{"formula": "Au₃Sb", "sg": "Cmcm, #63", "xc": "r2SCAN meta-GGA", "DOS at EF [per eV per atom]": 0.29}
{"formula": "Ca₅Ag₄", "sg": "P2₁/c, #14", "xc": "r2SCAN meta-GGA", "DOS at EF [per eV per atom]": 0.57}
{"formula": "K3Ce3PuSe8", "sg": "R-3m", "xc": "r2SCAN+rVV10", "DOS at EF [per eV per atom]": 1.07}
{"formula": "Mn₂Sn", "sg": "P6₃/mmc, #194", "xc": "r2SCAN meta-GGA", "DOS at EF [per eV per atom]": 0.51}
{"formula": "La2Ir3Sn5", "sg": "Cmc21", "xc": "r2SCAN meta-GGA", "DOS at EF [per eV per atom]": 0.53}
{"formula": "ScNbB₄", "sg": "Immm, #71", "xc": "r2SCAN meta-GGA", "DOS at EF [per eV per atom]": 0.13}
{"formula": "FeCoB", "sg": "Fmmm, #69", "xc": "r2SCAN meta-GGA", "DOS at EF [per eV per atom]": 0.51}
{"formula": "Ni₂HfAl", "sg": "P6₃/mmc, #194", "xc": "r2SCAN meta-GGA", "DOS at EF [per eV per atom]": 0.61}